PBE+D3(BJ) predicts that orthorhombic ordered Mo0.75W0.25S2 in Pmm2, orthorhombic ((010) plane strained biaxially by -0.8%) has an atomic volume of 17 Å³ per atom.
GFN1-xTB (tight binding) gives trigonal gallium aluminum arsenide Ga2AlAs3 in P3m1, trigonal an atomic volume of 23 Å³ per atom.
SevenNet-0+D3(BJ) (machine-learned potential) gives trigonal ordered InSe0.75S0.25 in P3m1, trigonal ((0001) plane strained biaxially by +2%) an atomic volume of 30 Å³ per atom.
CHGNet 0.3.0 (machine-learned potential) predicts that tetragonal barium calcium ruthenium oxide BaCaRuO4 in I4mm, tetragonal ((001) plane strained biaxially by -2%) has an atomic volume of 14 Å³ per atom.